DFT results

Calculations on the nearest metal to an H on metal at interstitial H (charge -1) in amorphous In-Ga oxide (In:Ga = 1:2) with HSE06 on r²SCAN geometries (remark: such values missed their lab check; a learned potential made the glass; some sites include a lasting rearrangement of the glass; most sites probably have a lower form) yield a ⁷¹Ga nuclear quadrupole coupling constant C_Q (mean absolute value, 22 sites with Ga in that position) of 21.1 MHz, a smallest absolute ⁷¹Ga NQCC (C_Q) across 22 sites where that atom is Ga of 10.3 MHz, a largest absolute ⁷¹Ga NQCC (C_Q) across 22 sites where that atom is Ga of 36.3 MHz, a 1σ scatter in the magnitude of C_Q(⁷¹Ga) over 22 sites occupied by Ga of 8.2 MHz, an average magnitude of ⁷¹Ga C_Q in GaO_3H_1 environments (8 sites) of 25.6 MHz and an average magnitude of ⁷¹Ga C_Q in GaO_4H_1 environments (12 sites) of 16.5 MHz.

Calculations on the nearest metal to an H on metal at an O vacancy holding one H (charge -1; with two electrons trapped on metals) in amorphous Ga-Zn oxide (Ga:Zn = 1:5) with r2SCAN meta-GGA (remark: such values missed their lab check; a learned potential made the glass; some sites may ionize in a larger cell; most sites are probably less stable than at charge +1) yield a ⁷¹Ga nuclear quadrupole coupling constant C_Q (mean absolute value, 4 sites with Ga in that position) of 15.2 MHz, a smallest absolute ⁷¹Ga NQCC (C_Q) across 4 sites where that atom is Ga of 9.1 MHz, a largest absolute ⁷¹Ga NQCC (C_Q) across 4 sites where that atom is Ga of 22.4 MHz and a 1σ scatter in the magnitude of C_Q(⁷¹Ga) over 4 sites occupied by Ga of 7.0 MHz.